{"compound": "ScCaBa2Sb2", "space_group": "P-4m2", "method": "r2SCAN", "lattice constant a [Å]": 4.824, "lattice constant c [Å]": 9.072, "density [g/cm³]": 4.744, "mean distance to the nearest neighbour [Å]": 3.298}
{"compound": "3R-CuLaO2", "system": "+1.2% biaxial strain in the (0001) plane", "method": "HSE06", "lattice constant a [Å]": 3.881, "lattice constant c [Å]": 16.89, "density [g/cm³]": 5.301, "mean distance to the nearest neighbour [Å]": 1.969, "shortest distance from La to its first shell of neighbours [Å]": 2.457, "longest distance from La to its first shell of neighbours [Å]": 2.457, "experimental value": "unstrained CuLaO2 (delafossite, R-3m): a = 3.833, c = 17.092 Å"}
{"compound": "1T-HfS2", "space_group": "P-3m1", "system": "-3% uniaxial strain along [11-20]", "method": "r²SCAN+D3(BJ)", "lattice constant a [Å]": 3.608, "lattice constant c [Å]": 5.893, "density [g/cm³]": 6.177, "mean distance to the nearest neighbour [Å]": 2.516, "shortest distance from S to its first shell of neighbours [Å]": 2.516, "longest distance from S to its first shell of neighbours [Å]": 2.541, "experimental value": "unstrained HfS2 (hexagonal, P-3m1): a = 3.63, c = 5.86 Å, density 6.03 g/cm³ (theoretical density)"}
{"compound": "Al3BN4", "space_group": "P-43m", "system": "at 3 GPa", "method": "r2SCAN", "lattice constant a [Å]": 4.175, "density [g/cm³]": 3.371, "mean distance to the nearest neighbour [Å]": 1.732, "shortest distance from B to its first shell of neighbours [Å]": 1.651, "longest distance from B to its first shell of neighbours [Å]": 1.651, "change in volume [%]": -1.221}
{"compound": "Hf3S3Se2Te", "space_group": "P3m1", "method": "rVV10", "lattice constant a [Å]": 3.760, "lattice constant c [Å]": 18.44, "density [g/cm³]": 6.747, "mean distance to the nearest neighbour [Å]": 2.653}
{"compound": "CuLiPd6Pt4", "space_group": "I4/mmm", "method": "r2SCAN", "lattice constant a [Å]": 3.919, "lattice constant c [Å]": 22.51, "density [g/cm³]": 14.31, "mean distance to the nearest neighbour [Å]": 2.676}
{"compound": "GeSi5", "space_group": "I-4m2", "system": "at 2 GPa", "method": "r2SCAN", "lattice constant a [Å]": 3.847, "lattice constant c [Å]": 16.28, "density [g/cm³]": 2.936, "mean distance to the nearest neighbour [Å]": 2.348, "shortest distance from Si to its first shell of neighbours [Å]": 2.342, "longest distance from Si to its first shell of neighbours [Å]": 2.374}
{"compound": "AgAuBaGe2", "space_group": "I-4m2", "method": "r2SCAN", "lattice constant a [Å]": 4.632, "lattice constant c [Å]": 10.64, "density [g/cm³]": 8.544, "mean distance to the nearest neighbour [Å]": 2.809}
{"compound": "ZnCd4S4Se", "space_group": "R3m", "method": "r2SCAN", "lattice constant a [Å]": 4.123, "lattice constant c [Å]": 50.63, "density [g/cm³]": 4.828, "mean distance to the nearest neighbour [Å]": 2.492}
{"compound": "SrGeF6", "space_group": "Fm-3m", "method": "HSE06", "lattice constant a [Å]": 8.432, "density [g/cm³]": 3.039, "mean distance to the nearest neighbour [Å]": 1.877}
{"compound": "Zn4Cd3Te7", "space_group": "R3m", "method": "r2SCAN", "lattice constant a [Å]": 4.448, "lattice constant c [Å]": 76.88, "density [g/cm³]": 5.643, "mean distance to the nearest neighbour [Å]": 2.696}
{"compound": "MoN", "space_group": "P6_3/mmc", "method": "r2SCAN", "lattice constant a [Å]": 2.846, "lattice constant c [Å]": 11.39, "density [g/cm³]": 9.142, "mean distance to the nearest neighbour [Å]": 2.156, "shortest distance from Mo to its first shell of neighbours [Å]": 2.137, "longest distance from Mo to its first shell of neighbours [Å]": 2.212, "experimental value": "MoN (hexagonal): density 9.2 g/cm³ (298 K)"}